First-principles data

| formula | space group | system | method | maximum directional lattice thermal conductivity at 300 K from the Boltzmann transport equation with r2SCAN [W/(m K)] | r2SCAN BTE phonon thermal conductivity κph in the direction of poorest heat conduction at 300 K [W/(m K)] | κL anisotropy (max/min) at 300 K from the r²SCAN phonon BTE | isotopically pure average lattice thermal conductivity at 300 K (r2SCAN, BTE) [W/(m K)] | ⟨Γ/ω⟩ (phonon BTE, r2SCAN, 300 K) [%] | r2SCAN BTE coherent share of κ_lat at 300 K [%] |
|---|---|---|---|---|---|---|---|---|---|
| Rb-Sr-Bi compound RbSrBi | P4/nmm | temperature: 300 | r2SCAN+rVV10 | 0.75 | 0.44 | 1.70 | 0.65 | 6.6 | 9 |